* Cs2MgCoF6 (P4/mmm): r²SCAN net magnetization 0.00 μB/atom
* Al4SbPAs2 (Pm): PBE lowest optical-branch frequency at the BZ center (negative for an imaginary mode) 59.68 cm^-1
* monoclinic NiWO4, spins ferromagnetic: BLYP net magnetization 0.33 μB/atom
* Pb2LaNbO6 (Pmm2), -2% uniaxial strain along [001]: PBEsol lattice parameter along the a axis 3.977 Å, b 7.981 Å, lattice parameter c 5.344 Å, theoretical density 7.266 g/cm^3, mean NN distance 2.078 Å, shortest Pb–X distance (X in the first shell) 2.300 Å
* MoSSe, sheet, +2% biaxial strain in its plane: PBEsol (remark: doubtful) ionisation energy 5.45 eV
* BaSc2B2O7 (R32): r2SCAN+rVV10 formation enthalpy -3.21 eV atom⁻¹
* ZrWN2 (P-6m2), +3% uniaxial strain along [0001]: PBE mean strain normal to the load axis -0.620 %
* SrSeO4 (F-43m), on the lattice of BaSeO4: PBEsol mean NN distance 1.902 Å, avg. NN distance at the Sr site (12 neighbors) 3.133 Å